We ran r2SCAN ΔSCF on r2SCAN+rVV10 geometries on a Si atom (in C2H7NSi; bonded to H and N, and to 2 O of the surface) of the adsorbed product of the step O-H* + O-SiH(NMe2)2* → (O)2SiH(NMe2)* + HNMe2 (earlier: SiH(NMe2)3 binds at O-H and loses NMe2 as HNMe2) on (0001)-oriented α-Al$_{2}$O$_{3}$ with its surface hydroxylated to 15.3 bridging OH per nm² (areal coverage of 0.73 per square nanometer) (remark: not checked against measurements; the product may have lower forms) and found that its core-level Si 2p3/2 binding-energy shift relative to Si bonded to H and 3 N in gaseous SiH(NMe2)3 is -0.54 eV, its initial-state part of the Si 2p3/2 shift (relative to Si bonded to H and 3 N in gaseous SiH(NMe2)3) is 0.15 eV and its final-state (screening) part of the Si 2p3/2 shift (relative to Si bonded to H and 3 N in gaseous SiH(NMe2)3) is -0.69 eV.
We ran r2SCAN ΔSCF on r2SCAN+rVV10 geometries on a Si atom (bonded to 3 H, and to 2 Ti of the surface) of intact adsorbed SiH3 on bare TiN (100) substrate (areal coverage of 0.86 per square nanometer) (remark: not checked against measurements) and found that its Si 2p3/2 BE shift from Si with 4 bonded H neighbors in SiH$_{4}$ vapor (WF of the adsorbate-free surface added) is -4.59 eV, its Si 2p3/2 binding-energy shift excluding final-state relaxation, with the pre-adsorption surface work function added (reference: Si bonded to 4 H in gas-phase SiH$_{4}$) is -1.47 eV and its final-state (FS) term of the Si 2p3/2 CLS (ref. Si bound to 4 H in SiH$_{4}$ gas, adsorbate-free surface WF added) is -3.12 eV.
We ran HSE06 ΔSCF on r2SCAN+rVV10 geometries on a Si atom (bonded to H and 3 C) of intact adsorbed SiHMe3 on fluorinated monoclinic HfO$_{2}$($\bar{1}$11) surface (18.3 F/nm²) (areal coverage of 0.76 per square nanometer) (remark: not checked against measurements; the surface is metastable, as it has a lower form; a bond of the surface opens) and found that its core-level Si 2p3/2 binding-energy shift (relative to Si bonded to H and 3 C in gaseous SiHMe3) is 0.49 eV.
When a Si atom (in H6NSi3; bonded to 2 H and N, and to N of the surface; Si-N 1.76 Å, Si-surface N 1.78 Å; one of 2 alike) of reacted trisilylamine (split into H6NSi3 (on N and Si) and 3 × H (on Si)) on bare β-Si3N4(0001) (coverage 0.67 per nm²) is calculated with HSE06 ΔSCF on r2SCAN+rVV10 geometries (remark: not checked against measurements; the surface is metastable, as it has a lower form; other products may be lower), the shift in Si 2p3/2 binding energy from that of Si bonded to 3 H and N in SiH$_{3}$(NSi$_{2}$H$_{6}$) vapor is 0.34 eV.